r2SCAN+rVV10 gives MAX-phase V2GaC (0001) on a NaCl-type NaH (100) substrate (remark: this method failed a lab check: work of separation) a W_sep of 1.01 J m⁻².
r2SCAN with hybrid band edges predicts that 4H-SiC covered by Ge0.9Sc0.1O1.42N0.35 (remark: a learned potential made the glass) has a valence band discontinuity (barrier for holes) of 2.198 eV.
r2SCAN gives RuGa on InGaAs2(110) an energy per unit interface area of 0.79 J m⁻².
r2SCAN predicts that the interface between crystalline V3Pb and Al2O3, with 2 interfacial O atoms per nm² (remark: a learned potential made the glass; this method failed its lab check) has a metal gate effective work function of 3.902 eV.
r2SCAN+rVV10 gives tetragonal FeNi (100) on a zinc-blende ZnTe (110) substrate a shortest distance across the interface of 2.43 angstrom and an interface dipole of 0.13 eV.
r2SCAN+rVV10 with HSE06 band edges predicts that a tetragonal MgF2 (110)/cubic PbTiO3 (100) junction has an Ev(MgF2) - Ev(PbTiO3) of -4.12 eV and an Ec(MgF2) - Ec(PbTiO3) of 2.80 eV.
r2SCAN predicts that TiSi deposited on AlSb (001) has an energy per unit interface area of 1.43 J m⁻².
r2SCAN+rVV10 predicts that CuPd (110) on B-type pentoxide-type Ta2O5 (111) (remark: this method failed a lab check: a work of adhesion's change between two substrates) has a W_sep of 1.08 J m⁻², an interfacial work of adhesion (bounded above by 2γ of the metal) of 1.08 J m⁻² and a Young–Dupré contact angle of 117 °.
r2SCAN predicts that the interface between largely disordered Mg3V and Al2O3, with 7 interfacial O atoms per nm² (remark: a learned potential made the glass; this method failed its lab check) has a metal gate effective work function of 3.328 eV.
r2SCAN+rVV10 with HSE06 band edges gives a rhombohedral InSe (0001)/trigonal La2O3 (0001) junction an Ev(InSe) - Ev(La2O3) of 0.56 eV and an Ec(InSe) - Ec(La2O3) of -3.59 eV.
r2SCAN predicts that TaNi3 deposited on AlN (10-10) has an energy per unit interface area of 2.04 J m⁻².
r2SCAN+rVV10 gives R-3 ZnGeO3(0001) on R-3c Ga2O3(0001) a W_sep of 2.04 J m⁻², a shortest distance across the interface of 2.14 angstrom and an interface dipole of -0.57 eV.